Q: What does PET-OMat-S (machine-learned potential) give for NiCo2SiGe (P-6m2, hexagonal)?
A: The elastic tensor component C44 is 78.25 GPa.

Task: estimate the MACE-MPA-0 (machine-learned potential) result for TiAl2GaO6 (R3, rhombohedral).
Answer: elastic tensor component C44 83.17 GPa, frequency of the highest optical mode at Γ in the computed cell 645.6 cm^-1 and mixing energy relative to TiAl3O6 and TiGa3O6 in the R3 structure 10.12 meV per atom

Q: What does DFT (PBE) give for ferroelectric LiTaO3 (R3c, rhombohedral)?
A: The elastic tensor component C44 is 81.06 GPa, the polycrystalline Poisson's ratio ν (Hill average) is 0.223, the v_L (polycrystal) is 5.636 km s⁻¹, the transverse acoustic velocity v_T in polycrystalline form is 3.365 km s⁻¹ and the Debye temperature derived from elastic moduli is 501.1 K.
Experiment gives LiTaO3 (R3c) a C44 of 94 GPa (single crystal, 298 K, constant field), a Poisson's ratio of 0.207 (trigonal, 298 K, Hill average of single-crystal elastic constants), a longitudinal speed of sound of 6.19 km/s (acoustic velocity for backward Brillouin scattering), a transverse speed of sound of 3.514 km/s (trigonal, 298 K, Hill average of measured adiabatic single-crystal elastic constants) and a Debye temperature of 452 K (single crystal, diffraction).

Q: What does MACE-MPA-0+D3(BJ) (machine-learned potential) give for Au6CdZrS6 (R3, rhombohedral)?
A: The elastic tensor component C44 is 15.81 GPa, the frequency of the highest optical mode at Γ in the computed cell is 350.7 cm^-1, the polycrystalline Poisson's ratio ν (Hill average) is 0.317, the v_L (polycrystal) is 2.466 km s⁻¹, the transverse acoustic velocity v_T in polycrystalline form is 1.276 km s⁻¹ and the Debye temperature derived from elastic moduli is 149.1 K.